DFT results

* Cs2Rb2Ag2PAs in Pm: HSE Cs–neighbour distance averaged over the 15 closest atoms 3.947 angstrom, Rb–neighbour distance averaged over the 15 closest atoms 3.939 angstrom